According to hybrid DFT (HSE06), a complex of substitutional calcium on the yttrium site and substitutional zirconium on the yttrium site in cubic Y2O3 (space group No. 206) (charge +1, spin 1/2, on the Y site with 6 O at a mean 2.28 Å and the Y site with 6 O at a mean 2.28 Å, about C1 symmetry, nucleus: O with 4 Y at 2.26 to 2.35 Å, 2.83 Å from the atom with the most spin) has a ¹⁷O hyperfine coupling (A_xx + A_yy + A_zz)/3 of -8.46 MHz, an axial component of the ¹⁷O hyperfine tensor, (A∥ − A_iso)/2 of -11.7 MHz, an electric quadrupole interaction constant eQV_zz/h of O-17 of -1.66 MHz, an asymmetry parameter of the electric-field-gradient (EFG) tensor of 0.25, a net spin within the atom's Voronoi cell of 0.068 electrons and a local s-channel spin population (PAW-sphere projection) of 0.002 electrons.